We ran r2SCAN meta-GGA on GdZn (space group Pm-3m) and found that its avg. Bader vol. (Gd) is 20.6 Å³ and its avg. Bader vol. (Zn) is 25.4 Å³. When W4VSi10 (space group I4/mmm, No. 139) is calculated with r2SCAN meta-GGA, the avg. Bader vol. (V) is 9.8 Å³, the avg. Bader vol. (W) is 15.1 Å³ and the avg. Bader vol. (Si) is 12.8 Å³. We ran r2SCAN meta-GGA on EuSrSi (space group Pnma, No. 62) and found that its avg. Bader vol. (Sr) is 22.9 Å³, its avg. Bader vol. (Eu) is 24.7 Å³ and its avg. Bader vol. (Si) is 46.9 Å³. When K2Na3GaBr6 (space group C2/m) is calculated with r2SCAN+rVV10, the avg. Bader vol. (K) is 20.9 Å³, the avg. Bader vol. (Na) is 9.8 Å³, the avg. Bader vol. (Ga) is 25.1 Å³ and the avg. Bader vol. (Br) is 42.6 Å³. We ran r2SCAN meta-GGA on Cu3Sr (space group P6_3/mmc, No. 194) and found that its avg. Bader vol. (Sr) is 21.2 Å³ and its avg. Bader vol. (Cu) is 19.3 Å³. We ran r2SCAN+rVV10 on C8H3F2NO (space group P2_12_12_1, No. 19) and found that its avg. Bader vol. (C) is 9.1 Å³, its avg. Bader vol. (H) is 5.3 Å³, its avg. Bader vol. (O) is 17.7 Å³, its avg. Bader vol. (N) is 22.3 Å³ and its avg. Bader vol. (F) is 14.9 Å³. We ran r2SCAN meta-GGA on Pd3MgK2F12 (space group C2/m, No. 12) and found that its avg. Bader vol. (K) is 22.3 Å³, its avg. Bader vol. (Mg) is 4.4 Å³, its avg. Bader vol. (Pd) is 13.0 Å³ and its avg. Bader vol. (F) is 15.3 Å³. We ran r2SCAN meta-GGA on Sc8CS4 (space group R-3m, No. 166) and found that its avg. Bader vol. (Sc) is 16.1 Å³, its avg. Bader vol. (C) is 19.6 Å³ and its avg. Bader vol. (S) is 24.7 Å³. When ZrSrTl2Se4 (space group P2/m, No. 10) is calculated with r2SCAN+rVV10, the avg. Bader vol. (Tl) is 30.7 Å³, the avg. Bader vol. (Sr) is 18.6 Å³, the avg. Bader vol. (Zr) is 14.3 Å³ and the avg. Bader vol. (Se) is 33.7 Å³. When YZnSn (space group P63/mmc) is calculated with r2SCAN meta-GGA, the avg. Bader vol. (Y) is 17.1 Å³, the avg. Bader vol. (Zn) is 19.0 Å³ and the avg. Bader vol. (Sn) is 33.3 Å³. We ran r2SCAN meta-GGA on CsV2O13I3 (space group Ima2, No. 46) and found that its avg. Bader vol. (Cs) is 35.9 Å³, its avg. Bader vol. (V) is 6.5 Å³, its avg. Bader vol. (I) is 15.3 Å³ and its avg. Bader vol. (O) is 15.2 Å³. When C12H6F2N2O4Zn (space group Fdd2) is calculated with r2SCAN+rVV10, the avg. Bader vol. (Zn) is 10.0 Å³, the avg. Bader vol. (C) is 9.0 Å³, the avg. Bader vol. (O) is 17.0 Å³, the avg. Bader vol. (N) is 14.2 Å³, the avg. Bader vol. (H) is 5.5 Å³ and the avg. Bader vol. (F) is 14.9 Å³. We ran r2SCAN meta-GGA on VNbSi (space group Pnma, No. 62) and found that its avg. Bader vol. (Nb) is 15.0 Å³, its avg. Bader vol. (V) is 11.2 Å³ and its avg. Bader vol. (Si) is 17.7 Å³. When Pt2Mg4LaSr (space group Amm2, No. 38) is calculated with r2SCAN meta-GGA, the avg. Bader vol. (Sr) is 20.7 Å³, the avg. Bader vol. (La) is 27.2 Å³, the avg. Bader vol. (Mg) is 13.0 Å³ and the avg. Bader vol. (Pt) is 45.9 Å³. When La3NiIn11 (space group P4/mmm) is calculated with r2SCAN meta-GGA, the avg. Bader vol. (La) is 23.4 Å³, the avg. Bader vol. (Ni) is 16.9 Å³ and the avg. Bader vol. (In) is 26.8 Å³. When In5Ti2Zr5 (space group C2/m, No. 12) is calculated with r2SCAN meta-GGA, the avg. Bader vol. (Zr) is 19.3 Å³, the avg. Bader vol. (Ti) is 16.0 Å³ and the avg. Bader vol. (In) is 26.0 Å³. When Sc8As3SeS4 (space group R-3m, No. 166) is calculated with r2SCAN meta-GGA, the avg. Bader vol. (Sc) is 11.0 Å³, the avg. Bader vol. (As) is 28.8 Å³, the avg. Bader vol. (Se) is 28.3 Å³ and the avg. Bader vol. (S) is 25.7 Å³. We ran r2SCAN+rVV10 on BiY3Sb2 (space group Immm, No. 71) and found that its avg. Bader vol. (Y) is 17.0 Å³, its avg. Bader vol. (Bi) is 43.7 Å³ and its avg. Bader vol. (Sb) is 42.8 Å³. We ran r2SCAN+rVV10 on herzenbergite (SnS) and found that its avg. Bader vol. (Sn) is 22.5 Å³ and its avg. Bader vol. (S) is 26.4 Å³. When SnScAgS3 (space group Pnma, No. 62) is calculated with r2SCAN meta-GGA, the avg. Bader vol. (Ag) is 18.7 Å³, the avg. Bader vol. (Sc) is 10.3 Å³, the avg. Bader vol. (Sn) is 23.6 Å³ and the avg. Bader vol. (S) is 27.6 Å³. We ran r2SCAN meta-GGA on ReLiNa2K2O6 (space group C2/m, No. 12) and found that its avg. Bader vol. (K) is 17.3 Å³, its avg. Bader vol. (Na) is 8.2 Å³, its avg. Bader vol. (Li) is 4.0 Å³, its avg. Bader vol. (Re) is 8.7 Å³ and its avg. Bader vol. (O) is 15.9 Å³. We ran r2SCAN meta-GGA on ordered Ba0.75Sr0.25Ag (space group Pm, No. 6) and found that its avg. Bader vol. (Ba) is 33.5 Å³, its avg. Bader vol. (Sr) is 25.1 Å³ and its avg. Bader vol. (Ag) is 38.7 Å³. We ran r2SCAN+rVV10 on C8H8I2 (space group P2_1/c, No. 14) and found that its avg. Bader vol. (C) is 10.7 Å³, its avg. Bader vol. (H) is 6.7 Å³ and its avg. Bader vol. (I) is 43.8 Å³. We ran r2SCAN meta-GGA on IrMo2Ta3 (space group Cmmm, No. 65) and found that its avg. Bader vol. (Ta) is 14.3 Å³, its avg. Bader vol. (Mo) is 17.2 Å³ and its avg. Bader vol. (Ir) is 21.2 Å³.